{"compound": "CuGa3Al2O8", "space_group": "Imm2", "method": "HISS", "calculated E_gap (HOMO-LUMO) [eV]": 2.301}
{"compound": "MgAg2SiSe4", "space_group": "I-42m", "method": "hybrid DFT (HSE06)", "calculated largest gap near E_F [eV]": 1.834, "calculated E_gap (HOMO-LUMO) [eV]": 1.834}